Calculated properties

Calculations on CaFe2O4-type SrY2O4 (temperature: 600) with HSE06 yield a lattice thermal conductivity along c at 600 K by the Boltzmann equation in HSE06 of 1.54 W/(m K). Calculations on Mg2Si5N8 (Cc, #9) (temperature: 600) with HSE06 yield a lattice thermal conductivity along c at 600 K by the Boltzmann equation in HSE06 of 6.58 W/(m K). With HSE06, we obtain for SrLa2O4 (Fd-3m, #227) (temperature: 600) a lattice thermal conductivity along c at 600 K by the Boltzmann equation in HSE06 of 3.80 W/(m K). With HSE06, we obtain for LaYO2(O2) (Cm, #8) (temperature: 600) a lattice thermal conductivity along c at 600 K by the Boltzmann equation in HSE06 of 3.01 W/(m K). Calculations on GaSiO3 (P-31m) (temperature: 600) with HSE06 yield a lattice thermal conductivity along c at 600 K by the Boltzmann equation in HSE06 of 12.48 W/(m K).